breathing pyrochlore CuInCr4S8, at 600 K by r²SCAN => lattice thermal conductivity κL 5.7 W/m-K, isotopically pure κph 5.7 W/m-K, phonon thermal conductivity for a grain size of 100 nm 3.2 W/m-K, lattice contribution to the thermal diffusivity 2.6 mm²/s, isochoric volumetric heat capacity 2.20 MJ/(m³ K), heat-capacity-weighted relative anharmonic linewidth (% of phonon frequency) 1.9
trigonal MgZnSeS (P3m1), at 300 K by r²SCAN => κL,a 19 W/m-K, lattice thermal conductivity κl in the b direction 19 W/m-K, κph ∥ c 14 W/m-K